Simulation summary

* La$_{2}$PdMgSb$_{2}$O$_{2}$ (P$\bar{4}$m2, tetragonal): BLYP calculated energy band gap 0.00 eV